Computed values

| Formula | Case | Method | Remark | Result |
|---|---|---|---|---|
| H2 adsorbed on Ru(0001) | - | RPBE//rev-vdW-DF2 | the same calculation in rev-vdW-DF2 missed its lab check | adsorption energy, with more negative values meaning stronger binding -0.28 eV |
| SiHCl3 on the (111) surface of iridium | - | RPBE//rev-vdW-DF2 | the same calculation in rev-vdW-DF2 missed its lab check; some starts fell apart, so it may be short-lived | adsorption energy, with more negative values meaning stronger binding 0.41 eV; formation energy w.r.t. HCl(g) + SiH4(g) + H2(g) -1.74 eV |
| dried amorphous SiO2 with strained, exposed Si sites, 1.4 free OH/nm² and adsorbed SiH3(NiPr2) | coverage 0.69 × 10¹⁴ cm⁻², molecular state | HSE06-D3//r2SCAN+rVV10 | the same calculation in r2SCAN+rVV10 missed its lab check; one small patch, and a learned potential made the glass; the surface is metastable, as it has a lower form; at best metastable, as a reacted form is lower in r2SCAN+rVV10 | Ead (negative values indicate attraction to the surface) -1.53 eV |
| TiCl4 adsorbed on hydroxylated α-Al2O3(0001), with 5.1 terminal OH and 5.1 bridging OH per nm² | coverage 0.73 per nm², intact | HSE06-D3//r2SCAN+rVV10 | not checked against measurements | Ead (negative values indicate attraction to the surface) -1.20 eV |
| hexafluoroacetylacetone (enol) adsorbed on bare bixbyite Y2O3(111) | coverage 0.52 × 10¹⁴ cm⁻², molecular state | ωB97M-V//r2SCAN+rVV10 | not checked against measurements; at best metastable, as a reacted form is lower in r2SCAN+rVV10 | Ead (negative values indicate attraction to the surface) -3.51 eV |
| SiH4 adsorbed on Mo(110) precovered with 1.7 (CH3)3CN per nm² | 1.75 nm² cell | RPBE//rev-vdW-DF2 | the same calculation in rev-vdW-DF2 missed its lab check on clean surfaces; an adsorbed state may be short-lived; it may split as it lands | adsorption energy, with more negative values meaning stronger binding -1.89 eV |
| SiH2(NEt2)2 adsorbed on hydroxylated monoclinic HfO2(-111), with 2.3 terminal OH and 2.3 bridging OH per nm² | coverage 0.57 × 10¹⁴ cm⁻², molecular state | rev-vdW-DF2//r2SCAN+rVV10 | not checked against measurements | Ead (negative values indicate attraction to the surface) -0.94 eV |
| NH2 on wurtzite ZnO(0001) hydroxylated with 5.6 bridging OH per square nanometre | coverage 0.92 × 10¹⁴ cm⁻², molecular state | RPBE-D3//r2SCAN+rVV10 | not checked against measurements; the gap nearly closes, so it's sensitive to the cell and method; the slab has an unscreened polarization field | Ead (negative values indicate attraction to the surface) -1.10 eV |